crystal & system & method & length of the new Si-O bond in the product [Å] & length of the new N-Si bond in the product [Å] \\
\hline
Si-H-terminated α-cristobalite SiO₂(101) (4.9 groups/nm²) & reaction SiMe3(NMe2) → SiMe3* + NMe2* (opening one of the surface's Si-O bonds; SiMe3(NMe2) = (dimethylamino)trimethylsilane), 1.63 nm² of surface per supercell & r²SCAN+rVV10 & 1.68 & 1.72 \\